crystal, symmetry, case, theory, net moment [μB per atom], measured
L12 Fe3Pt, "Pm-3m, No. 221", -2.4% (110) biaxial strain, DFT-r2SCAN, 2.32, "unstrained Fe3Pt (Cu3Au type, Pm-3m): saturation moment per atom = 2.24 μB (0 K, ordered state)"